Simulation summary

When an adlayer of vtms on Cu(111) (1.41 nm² cell, vtms: vinyltrimethylsilane, SiC5H12) is calculated with rev-vdW-DF2 (remark: at best metastable in rev-vdW-DF2), the work function at a coverage of 2.8 per nm² is 3.62 eV and the mean net charge per adsorbate from Bader analysis, coverage 2.8 per nm² is -0.16 e. We ran r2SCAN+rVV10 on pseudomorphic Os on Al(111) (2 monolayers) and found that its E<sub>vac</sub> − E<sub>F</sub> is 5.29 eV, its nearest-neighbor distance from the first layer to substrate Al is 2.64 Å, its size of the outermost atomic layer's Hirshfeld spin moment, per atom is 0.00 Bohr magnetons and its d-band center of the top layer relative to the Fermi level is -1.71 eV. We ran r²SCAN on a free-standing 1.24 nm thick (111) film of Ni1 Si2 (space group Fm-3m) (12 atomic layers thick, terminated on each side by Si 0.78 Å above the next Ni plane before relaxation, ordered top-side H adsorption at 8×10¹⁴ atoms/cm²) (remark: this method missed its lab check on elements' work functions) and found that its mean work function φ (upper and lower surfaces) is 4.65 eV. We ran rev-vdW-DF2 on NH<sub>2</sub>-covered Sc/Si-terminated ScSi(010) (c < a < b setting) (in-plane cell area 1.16 nm²) and found that its work function at a coverage of 0.9 per nm² is 2.91 eV, its mean net charge per adsorbate from Bader analysis, coverage 0.9 per nm² is -0.71 e, its work function at a coverage of 3.4 per nm² is 2.85 eV, its mean net charge per adsorbate from Bader analysis, coverage 3.4 per nm² is -0.70 e, its work function at a coverage of 5.2 per nm² is 2.90 eV and its mean net charge per adsorbate from Bader analysis, coverage 5.2 per nm² is -0.70 e. When single Sb atom on suspended graphene with a hexavacancy (one C6 ring missing) whose 6 rim atoms are each saturated with one H (as adsorbed, periodic sheet model with 72 atoms) is calculated with r2SCAN+rVV10, the E<sub>vac</sub> − E<sub>F</sub> on the atom's side is 4.21 eV. When an adlayer of atomic C on Si-terminated Mo3Si(110) (1.35 nm² cell) is calculated with rev-vdW-DF2, the work function at a coverage of 0.7 per nm² is 4.76 eV and the mean net charge per adsorbate from Bader analysis, coverage 0.7 per nm² is -1.44 e. We ran r2SCAN+rVV10 on pseudomorphic Au/Ag(111) (1 ML film) and found that its E<sub>vac</sub> − E<sub>F</sub> is 4.98 eV, its nearest-neighbor distance from the first layer to substrate Ag is 2.90 Å, its net atomic charge from Bader analysis, per first-layer atom is -0.11 e, its size of the outermost atomic layer's Hirshfeld spin moment, per atom is 0.00 Bohr magnetons and its d-band center of the top layer relative to the Fermi level is -3.77 eV. When adsorbed layer of C atoms on Ir(211) (in-plane cell area 1.09 nm²) is calculated with rev-vdW-DF2 (remark: the surface itself rearranges; may be far too high, as forms that rebuild the surface were set aside), the work function at a coverage of 11.0 per nm² is 5.52 eV, the mean net charge per adsorbate from Bader analysis, coverage 11.0 per nm² is -0.52 e, the work function at a coverage of 14.6 per nm² is 5.82 eV and the mean net charge per adsorbate from Bader analysis, coverage 14.6 per nm² is -0.47 e.